According to r²SCAN, orthorhombic GdMnNi2Cu2 (Imm2, #44) has a net moment of 0.43 μB/atom. According to r²SCAN, orthorhombic CuBS2 (Pmc2_1, #26) has a net moment of 0.00 μB/atom. According to r²SCAN, monoclinic TiRu2O6 (P2_1/c, #14) has a net moment of 0.00 μB/atom. At the r²SCAN level, hexagonal Ti2CdN (P6_3/mmc, #194) shows a net moment of 0.00 μB/atom.